HfZrTiGeO8 (I-4) | HSE | computed max. energy gap near E$_{F}$: 4.844 eV | computed energy gap between occupied and unoccupied states: 4.844 eV